1. Na4O5Te (space group P-1, No. 2): r2SCAN+rVV10 for the defects, against the other code's G0W0 band edges p-type pinning energy E_pin(p) − E_VBM(G₀W₀) 1.64 eV, n-type dopability limit EC − EF (EC from one-shot GW) -0.11 eV
2. palmierite-type Ba3O8P2: r2SCAN for the defects, against the other code's G0W0 band edges p-type pinning energy E_pin(p) − E_VBM(G₀W₀) 1.69 eV, n-type dopability limit EC − EF (EC from one-shot GW) 2.12 eV
3. SrSc2O4 (space group Cmcm): r2SCAN for the defects, against the other code's G0W0 band edges p-type pinning energy E_pin(p) − E_VBM(G₀W₀) 1.17 eV, n-type dopability limit EC − EF (EC from one-shot GW) -0.44 eV
4. Mg2O8Sn3 (space group P6_3mc, No. 186): r2SCAN for the defects, against the other code's G0W0 band edges p-type pinning energy E_pin(p) − E_VBM(G₀W₀) 2.69 eV, n-type dopability limit EC − EF (EC from one-shot GW) -0.13 eV
5. Al2SiTe (space group I-42d, No. 122): r2SCAN for the defects, against the other code's G0W0 band edges p-type pinning energy E_pin(p) − E_VBM(G₀W₀) 0.92 eV, n-type dopability limit EC − EF (EC from one-shot GW) -0.12 eV
6. O4SnZr (space group Cmmm, No. 65): r2SCAN for the defects, against the other code's G0W0 band edges p-type pinning energy E_pin(p) − E_VBM(G₀W₀) 1.23 eV, n-type dopability limit EC − EF (EC from one-shot GW) -0.43 eV
7. AuBa2O4Sc (space group P4/mmm, No. 123): r2SCAN for the defects, against the other code's G0W0 band edges p-type pinning energy E_pin(p) − E_VBM(G₀W₀) 0.89 eV, n-type dopability limit EC − EF (EC from one-shot GW) 0.26 eV
8. CaGeO5Sn (space group C2/c, No. 15): r2SCAN for the defects, against the other code's G0W0 band edges p-type pinning energy E_pin(p) − E_VBM(G₀W₀) 1.91 eV, n-type dopability limit EC − EF (EC from one-shot GW) 0.05 eV
9. CaTe3O8 (space group C2/c): r2SCAN+rVV10 for the defects, against the other code's G0W0 band edges p-type pinning energy E_pin(p) − E_VBM(G₀W₀) 1.28 eV, n-type dopability limit EC − EF (EC from one-shot GW) 0.85 eV
10. Mg2GeO4 (space group Fd-3m): r2SCAN for the defects, against the other code's G0W0 band edges p-type pinning energy E_pin(p) − E_VBM(G₀W₀) 2.32 eV, n-type dopability limit EC − EF (EC from one-shot GW) 0.57 eV
11. GaI3O9 (space group P6_3, No. 173): r2SCAN for the defects, against the other code's G0W0 band edges p-type pinning energy E_pin(p) − E_VBM(G₀W₀) 2.37 eV, n-type dopability limit EC − EF (EC from one-shot GW) 1.62 eV
12. BiO3Tl (space group R3c, No. 161): r2SCAN for the defects, against the other code's G0W0 band edges p-type pinning energy E_pin(p) − E_VBM(G₀W₀) 1.25 eV, n-type dopability limit EC − EF (EC from one-shot GW) 0.59 eV
13. Ba2In2O5 (space group Ima2): r2SCAN for the defects, against the other code's G0W0 band edges p-type pinning energy E_pin(p) − E_VBM(G₀W₀) 0.66 eV, n-type dopability limit EC − EF (EC from one-shot GW) -0.36 eV
14. K3Tl3SnO8 (space group R-3m): r2SCAN for the defects, against the other code's G0W0 band edges p-type pinning energy E_pin(p) − E_VBM(G₀W₀) 1.63 eV, n-type dopability limit EC − EF (EC from one-shot GW) 0.31 eV